Calculated properties

Cs4HgCdTe2 in R-3m, +2% biaxial strain in the (0001) plane, other dimensions held by DFT (PBE) => total energy per atom referenced to zero strain 2.623 meV per atom, mean in-plane normal stress in the tension-positive convention 0.473 GPa